First-principles data

Q: What does PBEsol ΔSCF on r2SCAN+rVV10 geometries give for an S atom (in CH3O3S; bonded to 3 O and C) of the adsorbed product of the step OH* + MeSO3H → O3SMe* + H2O on hydroxylated α-cristobalite SiO2(101) (single silanols, 4.9 OH/nm²) (adsorbate coverage of 0.61 per nm²) (remark: not checked against measurements; the product may have lower forms)?
A: The ΔEB(S 2p3/2) relative to gas-phase MeSO3H (S bound to 3 O and C) is -0.09 eV.

Task: estimate the PBEsol ΔSCF on r2SCAN+rVV10 geometries result for an S atom (in CH3O2S; bonded to 2 O and C, and to Ru of the surface) of reacted MeSO3H (split into CH3O2S (on Ru) and OH (on Ru)) on bare (0001)-oriented ruthenium surface (adsorbate coverage of 0.99 per nm²) (remark: not checked against measurements; other products may be lower).
Answer: core-level S 2p3/2 binding-energy shift (relative to S bonded to 3 O and C in gaseous MeSO3H, after adding the adsorbate-free surface's work function) -3.27 eV

Task: estimate the PBEsol ΔSCF on r2SCAN+rVV10 geometries result for an S atom (in CH3O3S; bonded to 3 O and C) of reacted MeSO3H (split into CH3O3S (on Mo) and H (on O)) on Mo(110)-(2×1)-O (θ = 1/2, 3-fold hollow sites) (adsorbate coverage of 0.89 per nm²) (remark: not checked against measurements; other products may be lower).
Answer: core-level S 2p3/2 binding-energy shift (relative to S bonded to 3 O and C in gaseous MeSO3H, after adding the adsorbate-free surface's work function) -1.09 eV